Computed values

Within PBEsol at r2SCAN's lattice, a pair made of F substituting for O and a H interstitial defect in α-tin(II) oxide (defect charge +2, C1 point symmetry) is found to have a d(H–O) at the defect (72-atom host supercell, 1 k-point) of 1.002 angstrom and a smallest bond length r(F–Sn) at the defect centre (72-site cell, one-point Brillouin-zone sampling) of 2.276 angstrom.
Within RPBE at r2SCAN's lattice, a pair made of Mg substituting for Sc and a H interstitial defect in C-type scandium sesquioxide (defect charge 0, C1 point symmetry) is found to have a length of the defect's H-O bond of 1.021 angstrom, a H···O distance from the defect H atom to the nearest acceptor it points toward of 1.581 angstrom and a length of the defect's Mg-H bond of 2.027 angstrom.